Zr3Mn3Ge2Si [P-62m], (10-10) surface, 11.3 Å film by HSEsol (remark: doubtful) -> E_vac − EF 3.55 eV
In2AlF6 [C2/m], (010) surface, 10.8 Å film by r2SCAN+D4 (remark: doubtful) -> E_vac − EF 5.59 eV
Rh3Sb4Sr2 [Fmmm], (110) surface plane, t_film = 10.3 Å by r²SCAN -> E_vac − EF 3.72 eV
CLa6N2 [P-1], (100) surface plane, t_film = 10.7 Å by LDA -> E_vac − EF 2.53 eV
VZnGa2 [I-4m2], (100) surface, 9.1 Å film by LDA -> E_vac − EF 4.30 eV
NaOsO3 [Pnma], (100) surface, 10.7 Å film by TM -> E_vac − EF 5.04 eV
BaIr2 [P4332], (001) surface, 5.0 Å film by r²SCAN -> E_vac − EF 3.10 eV
IrZr [Cmcm], (001) surface plane, t_film = 8.6 Å by r²SCAN -> E_vac − EF 4.18 eV
Ga2Ti5Zn [I4/mmm], (100) surface plane, t_film = 6.0 Å by PBEsol -> E_vac − EF 4.02 eV
AlRh5 [Cmmm], (010) surface plane, t_film = 11.4 Å by BEEF-vdW -> E_vac − EF 5.07 eV
RuCoNi2 [P-6m2], (11-20) surface, 7.6 Å film by WC -> E_vac − EF 4.27 eV
CFeGe2MnSc2 [Cm], (010) surface plane, t_film = 9.2 Å by LDA -> E_vac − EF 4.12 eV
FeLiPtTi [F-43m], (110) surface plane, t_film = 6.2 Å by PBEsol -> E_vac − EF 3.93 eV
FeMgSc2 [P4/mmm], (110) surface plane, t_film = 6.6 Å by HSE06 -> E_vac − EF 3.49 eV
Co6Pd [R-3m], (11-20) surface plane, t_film = 5.0 Å by r²SCAN -> E_vac − EF 4.49 eV
AgNiO2, (001) thin film, ~7 Å thick, indexed on the ordered crystal's axes, outermost Ag replaced by Cu by HSE06 -> E_vac − EF 5.48 eV
CHf3Si [Cmcm], (110) surface plane, t_film = 9.7 Å by HSE06 -> E_vac − EF 3.64 eV
AgScZn2 [Fm-3m], (110) surface plane, t_film = 18.0 Å by vdW-DF-cx -> E_vac − EF 4.04 eV
Al6IrSi2 [P-62m], (10-10) surface plane, t_film = 17.3 Å by r²SCAN -> E_vac − EF 3.78 eV
Cu3Zn [P6_3/mmc], (10-10) surface plane, t_film = 8.8 Å by PBEsol -> E_vac − EF 4.71 eV
MgPdF4, (010) film, about 13 Å thick ({110} on the underlying tetragonal axes) by HSE06 -> E_vac − EF 6.14 eV
BiTi2 [I4/mmm], (100) surface plane, t_film = 4.1 Å by LDA (remark: doubtful: the cells may differ in a second way, such as a distortion that only some of them made, so their differences needn't come from the stated change) -> E_vac − EF 4.05 eV
Se10Sn2TaTi2 [C2/m], atomically thin sheet, 2L by MS-PBEl -> E_vac − EF 5.30 eV
CaNi4Sb2 [P42/mnm], (001) surface, 9.8 Å film by HSE06 -> E_vac − EF 4.19 eV